Q: What does HSE06 give for NiAs-type TiSe?
A: The density of states within about 0.4 eV of the Fermi level is 0.455 states/eV per atom.